Simulation summary

- the second transition state in the aqueous cleavage of the W-O bond of WO2(OH)-OWO2OH (a cluster model of WO3) by H3PO4, 2 further explicit waters, etchant at 1 mol/L, a path on which the metal first binds the new group; at this point: W-O breaks: B3LYP-D4/C-PCM interatomic distance r(W-O) for the bond to the departing group 3.029 Å, imaginary frequency magnitude 72 cm-1